| crystal | space group | case | functional | remark | result |
|---|---|---|---|---|---|
| S adatom on Pd(111) | - | S at 1.7 at./nm², strongest binding site | rev-vdW-DF2 | - | height of S relative to the top atomic plane of the clean surface 1.55 angstrom; distance from the sulfur atom to its nearest palladium neighbor 2.24 angstrom; S Bader charge -0.11 e |
| S/Si(100), coverage 1.7 S nm⁻², adsorbed on the clean p(2×2) buckled-dimer reconstruction | - | cell area 1.18 nm² | r2SCAN+rVV10 | this method missed its lab check on level shifts | surface-modification-induced change in vacuum level relative to the electrostatic potential at the slab center 0.11 eV |
| N(CH3)2 dissociation step Al(N(CH3)2)3* → Al(N(CH3)2)2* + N(CH3)2* on Al-terminated RuAl(100), O precoverage 16.1 nm⁻² | - | A = 1.61 nm² | rev-vdW-DF2 | this method missed its lab check on clean surfaces' barriers; the surface itself rearranges; counts from the reactant's rearranged layer; the top may be too high, as its layer is in a higher form than the reactant's; may include a further rebuilding of the surface; only an estimate, as no saddle converged | ETS(covered) − ETS(clean), both relative to the gas phase 0.47 eV |
| Y adatom on Zn(0001) | - | - | DFT (PBEsol) | the same calculation in r2SCAN+rVV10 missed its lab check on barriers | ΔE_hop, easy direction 0.545 eV |
| the reaction CHOH* → CH* + OH* on Al-terminated D023-ZrAl3(110) | - | - | RPBE//rev-vdW-DF2 | - | reaction barrier measured from the adsorbed reactant 0.35 eV |
| Co monomer on Cu(100) with a quarter of the first-layer atoms replaced by Ir | - | - | RPBE | not checked against measurements; the adatom is partly embedded, or the surface buckles under it; probably depends on the cell's size; the added element's arrangement is assumed | adatom–surface atom exchange barrier, Eex 0.338 eV |
| quartz (SiO2) | P3221 | potassium at an interstitial site neighboring gallium incorporated on the silicon sublattice (K_i–Ga_Si), most favourable atomic arrangement for each defect charge | DD-r2SCAN | depends on the cell's size; not checked against measurements | d(ET − EV)/dp, +1/0 level 27 meV/GPa; pressure coefficient of the energy separation from the (+1/0) level up to the CBM 102 meV/GPa |
| amorphous oxide of In and Zn in the atomic ratio 1:3 | - | In atom (bonded to 4 O at 2.02 to 2.13 Å), sample 6, generated by quenching, no defect introduced | HSE06 on r2SCAN geometries | such values missed their lab check, which had only other elements; a learned potential made the glass | nuclear quadrupole interaction constant C_Q(¹¹⁵In) 303 MHz |
| amorphous oxide of In and Ga in the atomic ratio 2:1 | - | Ga atom (bonded to 4 O; 2.76 Å from the defect) at interstitial H (charge -1; as a hydroxyl; nearest metals Ga at 2.4 Å, In at 2.6 Å, Ga at 2.8 Å, In at 3.0 Å and In at 3.1 Å) | HSE06 on r2SCAN geometries | such values missed their lab check; a learned potential made the glass; metals trap two of the electrons, and in HSE06 such forms are almost never as stable as charge +1 | quadrupole interaction constant C_Q of the ⁷¹Ga nucleus -17.1 MHz |
| NbSi2 | P6222 | Os dissolved, Δμi ≤ 0 and vacancy E_f ≥ 0 as the only bounds on the rich limits, no limits from other compounds | PBEsol on r2SCAN geometries | the same calculation in r2SCAN missed its lab check; this route is in doubt | Nb-rich equilibrium activation enthalpy of diffusion via V_Nb, with its most stable site as the zero of energy 8.67 eV; Q (V_Nb mechanism, equilibrium, Si-rich, from the most stable site) 6.69 eV |
| monoclinic HfO2 | P21/c | C on O's site next to Ca on Hf's site, charge -1, spin 1/2, on the O site with 3 Hf at a mean 2.08 Å, about C1 symmetry, nucleus: Hf with 7 O at 2.04 to 2.23 Å, 3.11 Å from the atom with the most spin | PBEsol on HSE06 geometries | the isotropic part lacks core polarization | ¹⁷⁷Hf isotropic hyperfine parameter a_iso 28.0 MHz; dipolar ¹⁷⁷Hf hyperfine coupling constant T (A∥ = a_iso + 2T) 2.01 MHz |
| initially bare cubic TaN(100), then modified (added O: 1.3 per nm²) | - | recoil ejection of O from the surface, kick along the outward normal to the O atom, which has 1 O-Ta bond to the surface and is outermost, 0.77 nm² cell at 0 K | r2SCAN+rVV10 on r2SCAN geometries | not checked against measurements | unrelaxed binding energy of O (cost of removal as a neutral atom, all atoms fixed) 8.82 eV |